Calculated properties

C2 Ta1 V1 W1 [R3m] by RPBE (remark: doubtful: it includes the strain energy of another functional's geometry) → formation energy -0.37 eV/atom
O6 Ru1 Sr2 Zr1 [P4/mmm] by MACE-MPA-0 (machine-learned potential) → formation energy -2.62 eV/atom
Re1 S1 Te1 [R3m] by LDA (remark: doubtful: it includes the strain energy of another functional's geometry) → formation energy -0.14 eV/atom
Bi1 K1 O6 Zr2 [Amm2] by PBEsol (remark: doubtful: it includes the strain energy of another functional's geometry) → formation energy -2.67 eV/atom
Hf1 N2 Zr1 [P4/mmm] by MS2 → formation energy -1.86 eV/atom
CdTiP2 [R3m] by PBEsol → formation energy -0.21 eV/atom
Ga1 In1 Se2 [R3m] by r2SCAN+rVV10 → formation energy -0.63 eV/atom
As2 Mg1 Ru1 [R3m] by r2SCAN (remark: doubtful: it includes the strain energy of another functional's geometry) → formation energy -0.02 eV/atom